First-principles data

formula & space group & method & theoretical smallest direct gap [eV] \\
\hline
Cd$_5$ZnS$_2$Te$_4$ & P3m1, trigonal & B1WC & 1.032 \\